Simulation summary

Within DFT (r2SCAN), delta′-NbN [P63/mmc] is found to have an average DOS within approximately ±0.2 eV of the Fermi level of 0.301 states/eV per atom and a ⟨v_F⟩ of 4.226 10⁵ m/s.
the niobium(111) surface [#229] (13.2 Å film) was studied in DFT (r2SCAN), where its average DOS within approximately ±0.2 eV of the Fermi level equals 1.198 states/eV per atom.
A (10-10)-oriented surface of Au5CuSn6 intermetallic [#164] (7.5 Å film) was studied in DFT (r2SCAN), where its average DOS within approximately ±0.2 eV of the Fermi level equals 0.537 states/eV per atom.
the ordered Hf0.5Ti0.5N(11-20) surface [#187] (6.0 Å film) was studied in DFT-LDA, where its average DOS within approximately ±0.2 eV of the Fermi level equals 0.656 states/eV per atom.
Within DFT (PBEsol), a (110)-oriented surface of MnZn intermetallic [#221] (8.3 Å film) is found to have an average DOS within approximately ±0.2 eV of the Fermi level of 0.902 states/eV per atom and a largest on-site spin moment of 3.218 Bohr magnetons.
Si2CGe [#31] was studied in DFT (PBEsol), where its average DOS within approximately ±0.2 eV of the Fermi level equals 0.138 states/eV per atom.
Within rSCAN, W2GeSi3 [Amm2] (remark: doubtful) is found to have an average DOS within approximately ±0.2 eV of the Fermi level of 0.095 states/eV per atom.
the bcc iron(001) surface (9.9 Å film) was studied in r²SCAN+rVV10, where its average DOS within approximately ±0.2 eV of the Fermi level equals 0.646 states/eV per atom, its spin polarization P close to the Fermi level equals -60.74 % and its largest on-site spin moment equals 3.149 Bohr magnetons.
The (11-20) surface of trigonal BaSi2 [P-3m1] (10.2 Å film) was studied in DFT-LDA, where its average DOS within approximately ±0.2 eV of the Fermi level equals 0.334 states/eV per atom.
Within vdW-DF-cx, the (110) surface of RuCoSi2 [P4/mmm] (6.1 Å film) is found to have an average DOS within approximately ±0.2 eV of the Fermi level of 0.397 states/eV per atom.
Within WC, a (111) surface slab of nickel diarsenide (about 10 Å thick) is found to have an average DOS within approximately ±0.2 eV of the Fermi level of 0.435 states/eV per atom.
A (110)-oriented surface of TiCu intermetallic [#123] (5.6 Å film) was studied in DFT (PBE), where its average DOS within approximately ±0.2 eV of the Fermi level equals 1.408 states/eV per atom.
Within DFT (PBEsol), SrSi2 [R-3m] is found to have an average DOS within approximately ±0.2 eV of the Fermi level of 0.225 states/eV per atom and a ⟨v_F⟩ of 4.435 10⁵ m/s.
ordered TaAs0.5P0.5 [#44] was studied in DFT (PBE), where its average DOS within approximately ±0.2 eV of the Fermi level equals 0.141 states/eV per atom, its G_Hill equals 106.2 GPa, its Young's modulus E in the Hill approximation equals 268.7 GPa, its Poisson's ratio (Voigt–Reuss–Hill average) equals 0.264, its longitudinal sound velocity v_l (polycrystalline) equals 5.348 km/s and its transverse sound velocity v_t of the polycrystalline aggregate equals 3.027 km/s.
Within DFT-LDA, the Heusler MnRh2Sn(110) surface (6.6 Å film) is found to have an average DOS within approximately ±0.2 eV of the Fermi level of 0.781 states/eV per atom, a spin polarization P close to the Fermi level of 15.06 % and a largest on-site spin moment of 3.774 Bohr magnetons.
Within DFT (PBEsol), a 2D form of titanium tin selenide TiSnSe4 [#12] (3 layers) is found to have an average DOS within approximately ±0.2 eV of the Fermi level of 0.261 states/eV per atom.
Within WC, a (110)-oriented surface of Fe2PtNi intermetallic [#47] (8.5 Å film) is found to have an average DOS within approximately ±0.2 eV of the Fermi level of 0.873 states/eV per atom, a spin polarization P close to the Fermi level of -55.84 % and a largest on-site spin moment of 2.855 Bohr magnetons.
A (11-20)-oriented surface of strontium aluminum silicide SrAlSi [#187] (6.4 Å film) was studied in WC (remark: doubtful), where its average DOS within approximately ±0.2 eV of the Fermi level equals 0.372 states/eV per atom.
Within DFT (r2SCAN), a (010)-oriented surface of platinum palladium silicide PtPd5Si3 [#38] (11.1 Å film) is found to have an average DOS within approximately ±0.2 eV of the Fermi level of 0.262 states/eV per atom.
A (001) film of Au2Al (about 9 Å thick, with Hg for the outermost Au) was studied in revPBE, where its average DOS within approximately ±0.2 eV of the Fermi level equals 0.387 states/eV per atom.
The (0001) surface of η-TiNi3 [P63/mmc] (18.7 Å film) was studied in r²SCAN+rVV10 (remark: doubtful), where its average DOS within approximately ±0.2 eV of the Fermi level equals 0.292 states/eV per atom.
the erbium ruthenium nickel silicide ErRuNiSi2 [#119] was studied in DFT (PBE), where its average DOS within approximately ±0.2 eV of the Fermi level equals 1.063 states/eV per atom, its spin polarization P close to the Fermi level equals -58.96 % and its largest on-site spin moment equals 2.565 Bohr magnetons.
A (110)-oriented surface of titanium molybdenum silicide TiMoSi4 [#22] (4.0 Å film) was studied in DFT (PBEsol), where its average DOS within approximately ±0.2 eV of the Fermi level equals 0.586 states/eV per atom.
Within DFT (PBEsol), a (100)-oriented surface of yttrium ruthenium silicide YRu2Si2 [#139] (8.3 Å film) is found to have an average DOS within approximately ±0.2 eV of the Fermi level of 0.748 states/eV per atom.